First-principles data

| Crystal | Space group | Theory | Heat of formation [eV per atom] |
|---|---|---|---|
| Zr₄ZnSnC₂ | P6̄m2, no. 187 | DFT (PBEsol) | -0.7 |